Computed values

With r²SCAN+rVV10, we obtain for Bi4 Sn1 Te7 (P$\bar{3}$m1) a volume of 34.5 Å³/atom.